Simulation summary

| formula | space group | case | theory | remark | result |
|---|---|---|---|---|---|
| HRb₃Te | Pm3̄m, no. 221 | - | SG4 | - | V/N 34.3 A^3/atom |
| AlAsIn₂P₂ | I4̄m2, no. 119 | +1.6% isotropic strain within the (001) plane | PBEsol | - | strain energy Es 3.499 meV/atom; average of the two in-plane principal stresses (tension taken as positive) 1.424 GPa |
| Ca₂NiPdZn | Imm2, no. 44 | - | r2SCAN | without LO-TO splitting | highest phonon wavenumber at q = 0 (without LO–TO splitting) 214 cm-1 |
| YAgHfS4 | Imma | - | PBEsol | - | polycrystalline shear wave velocity 2.172 km/s; Debye temperature derived from elastic moduli 257.2 K |
| Sc3S4 | I4/mmm | +1.6% biaxial strain in the (100) plane | r2SCAN | - | c lattice constant 10.43 Å; volumetric mass density 3.084 g/cc; average nearest-neighbor distance 2.579 Å; shortest S nearest-neighbour distance 2.572 Å; largest S–ligand distance in the first coordination shell 2.634 Å; lattice strain Δd/d0 of the (100) planes -0.478 % |
| F₆KLaSr | P3, no. 143 | - | HSE06 | without LO-TO splitting | highest phonon wavenumber at q = 0 (without LO–TO splitting) 396 cm-1 |
| BaCa₂P₂ | P3̄m1, no. 164 | ε_[112̄0] = -1.5%, uniaxial | HSE06 | - | calculated Eg (direct) 2.216 eV; strain energy Es 1.345 meV/atom; σ (uniaxial, tension positive) -0.840 GPa |
| Cr₂MnO₆Sn | R3, no. 146 | - | r2SCAN | - | V/N 10.7 A^3/atom |